When antisite carbon on the silicon sublattice adjacent to a native carbon interstitial in 4H-silicon carbide (4H host, nearly Cs-symmetric S = 1/2 center at the silicon k site, net charge +1) is calculated with r2SCAN on HSE06 geometries, the net spin on all the C atoms is 0.81 electrons and the net spin on all the Si atoms is 0.19 electrons. When sodium at a substitutional site in cubic diamond (carbon) (defect charge 0, electron spin 3/2, local symmetry close to Td) is calculated with DD-PBE0 on HSE06 geometries, the net spin on all the C atoms is 2.84 electrons and the net spin on all the Na atoms is 0.16 electrons.